Compound, Symmetry, Method, Result
MoNi2Rh, Pnma, DFT (r2SCAN), average net Bader charge per Mo atom 0.90 e; average net Bader charge per Ni atom -0.17 e; average net Bader charge per Rh atom -0.56 e
CuCo(SO4)2, P21/c, r²SCAN+U, average net Bader charge per Cu atom 1.34 e; average net Bader charge per Co atom 1.53 e; average net Bader charge per S atom 4.10 e; average net Bader charge per O atom -1.38 e
NaLiTiN2, C2/m, DFT (r2SCAN), average net Bader charge per Na atom 0.84 e; average net Bader charge per Li atom 0.85 e; average net Bader charge per Ti atom 1.93 e; average net Bader charge per N atom -1.81 e
YAg2ScO4, P-3m1, DFT (r2SCAN), average net Bader charge per Ag atom 0.50 e; average net Bader charge per Y atom 2.19 e; average net Bader charge per Sc atom 2.12 e; average net Bader charge per O atom -1.33 e
Ba5OSe4, I4, r²SCAN+rVV10, average net Bader charge per Ba atom 1.44 e; average net Bader charge per O atom -1.48 e; average net Bader charge per Se atom -1.42 e
C16H24B2P2, P-1, r²SCAN+rVV10, average net Bader charge per C atom -0.26 e; average net Bader charge per H atom -0.11 e; average net Bader charge per B atom 1.72 e; average net Bader charge per P atom 1.66 e
SrAl2H8, C2/m, DFT (r2SCAN), average net Bader charge per Sr atom 1.60 e; average net Bader charge per Al atom 2.30 e; average net Bader charge per H atom -0.78 e
Ti4PSe5, C2/m, DFT (r2SCAN), average net Bader charge per Ti atom 1.62 e; average net Bader charge per P atom -1.73 e; average net Bader charge per Se atom -0.95 e
Hf2FeB2, P4/mbm, DFT (r2SCAN), average net Bader charge per Hf atom 1.63 e; average net Bader charge per Fe atom -0.44 e; average net Bader charge per B atom -1.41 e
manganese tantalate, P-31m, r²SCAN+U, average net Bader charge per Mn atom 1.64 e; average net Bader charge per Ta atom 2.99 e; average net Bader charge per O atom -1.27 e
Hf4ZnC2N, R-3m, DFT (r2SCAN), average net Bader charge per Hf atom 1.86 e; average net Bader charge per Zn atom -1.09 e; average net Bader charge per C atom -2.20 e; average net Bader charge per N atom -1.93 e
SrMgPt2Zn2, P-3m1, DFT (r2SCAN), average net Bader charge per Sr atom 1.42 e; average net Bader charge per Mg atom 1.60 e; average net Bader charge per Pt atom -1.63 e; average net Bader charge per Zn atom 0.12 e
Ca2In8Bi, P4/mmm, DFT (r2SCAN), average net Bader charge per Ca atom 1.30 e; average net Bader charge per In atom -0.30 e; average net Bader charge per Bi atom -0.23 e
Ca5Ga2P6, Pbam, DFT (r2SCAN), average net Bader charge per Ca atom 1.43 e; average net Bader charge per Ga atom 0.69 e; average net Bader charge per P atom -1.42 e
Sc2Mg2InGa, P-6m2, DFT (r2SCAN), average net Bader charge per Sc atom 1.30 e; average net Bader charge per Mg atom 1.44 e; average net Bader charge per In atom -2.81 e; average net Bader charge per Ga atom -2.66 e
NaYbMo2O8, I-4, DFT (r2SCAN), average net Bader charge per Na atom 0.90 e; average net Bader charge per Yb atom 2.27 e; average net Bader charge per Mo atom 2.77 e; average net Bader charge per O atom -1.09 e
C12H17KO, P21, r²SCAN+rVV10, average net Bader charge per K atom 0.86 e; average net Bader charge per H atom 0.01 e; average net Bader charge per C atom 0.03 e; average net Bader charge per O atom -1.30 e
Ti2Ni2RhIrAl2, P-4m2, DFT (r2SCAN), average net Bader charge per Ti atom 1.49 e; average net Bader charge per Ni atom -0.78 e; average net Bader charge per Rh atom -2.29 e; average net Bader charge per Ir atom -2.80 e; average net Bader charge per Al atom 1.83 e
NaIO2F2, Cmcm, DFT (r2SCAN), average net Bader charge per Na atom 0.91 e; average net Bader charge per I atom 2.82 e; average net Bader charge per O atom -1.13 e; average net Bader charge per F atom -0.74 e
Ag4ZnF6, P4/mnc, DFT (r2SCAN), average net Bader charge per Ag atom 0.77 e; average net Bader charge per Zn atom 1.45 e; average net Bader charge per F atom -0.75 e
Zr3Zn, Pm-3n, DFT (r2SCAN), average net Bader charge per Zr atom 0.50 e; average net Bader charge per Zn atom -1.50 e
SrCaPd2Zn2, P-3m1, DFT (r2SCAN), average net Bader charge per Sr atom 1.39 e; average net Bader charge per Ca atom 1.39 e; average net Bader charge per Pd atom -1.21 e; average net Bader charge per Zn atom -0.18 e
Hf12InAl3, P4/mmm, DFT (r2SCAN), average net Bader charge per Hf atom 0.34 e; average net Bader charge per In atom -1.29 e; average net Bader charge per Al atom -0.93 e
BaNiSi3, I4mm, DFT (r2SCAN), average net Bader charge per Ba atom 1.17 e; average net Bader charge per Ni atom -0.55 e; average net Bader charge per Si atom -0.21 e
NbZn, P4/mmm, DFT (r2SCAN), average net Bader charge per Nb atom 0.59 e; average net Bader charge per Zn atom -0.59 e
Ba8RhCu2, C2/m, r²SCAN+rVV10, average net Bader charge per Ba atom 0.55 e; average net Bader charge per Rh atom -1.91 e; average net Bader charge per Cu atom -1.26 e
La3Si2O7Cl3, P21, DFT (r2SCAN), average net Bader charge per La atom 2.23 e; average net Bader charge per Si atom 3.32 e; average net Bader charge per O atom -1.58 e; average net Bader charge per Cl atom -0.75 e
Mg2HfRh3, P4/mmm, DFT (r2SCAN), average net Bader charge per Mg atom 1.58 e; average net Bader charge per Hf atom 1.66 e; average net Bader charge per Rh atom -1.61 e
C4H18Cl6Hg3N2O2S2, P-1, r²SCAN+rVV10, average net Bader charge per Cl atom -0.63 e
LaFeSi2, P-1, DFT (r2SCAN), average net Bader charge per La atom 1.44 e; average net Bader charge per Fe atom -0.21 e; average net Bader charge per Si atom -0.62 e
Tl2Pb2US6, C2/m, r²SCAN+rVV10, average net Bader charge per Tl atom 0.64 e; average net Bader charge per Pb atom 1.09 e; average net Bader charge per U atom 2.15 e; average net Bader charge per S atom -0.93 e
Ni8As2P, C2/m, DFT (r2SCAN), average net Bader charge per Ni atom 0.10 e; average net Bader charge per As atom -0.25 e; average net Bader charge per P atom -0.32 e